Ni9CuAg2 (No. 12); DFT-r2SCAN; ΔEf 0.16 eV atom⁻¹
CsRbLi2S2 (No. 99); DFT-r2SCAN (remark: without LO-TO splitting); maximum zone-center phonon frequency (no LO-TO splitting) 390 1/cm